First-principles data

With r2SCAN on HSE06 geometries, we obtain for the fluorine-hydrogen pair (Fᵢ–Hᵢ) in wurtzite GaN (charge +1, spin 1/2, about C1 symmetry, nucleus: Ga with 4 N at 1.90 to 1.94 Å, 1.9 Å from the atom with the most spin) (remark: a lower, rearranged state exists) an e²qQ/h for ⁶⁹Ga of 27.3 MHz and a net unpaired spin inside the atomic Voronoi polyhedron of -0.004 electrons.